formula; space group; case; functional; quadrupole splitting (Ir) [mm/s]; field gradient Vzz (Ir) [×10²¹ V/m²]; field gradient's asymmetry (Ir)
IrAgBi6; C2/m, monoclinic; Ir-193 Moessbauer spectrometry; r2SCAN+rVV10; -0.70; -4.45; 0.38